Task: estimate the r2SCAN result for Cᵢ migration in TiSi [Pnma] (at the highest-energy saddle point for 3D diffusion, C coordinated by 2 Ti and 3 Si).
Answer: q_Bader(C) -2.14 e and carbon atomic volume V from Bader partitioning 12.5 Å3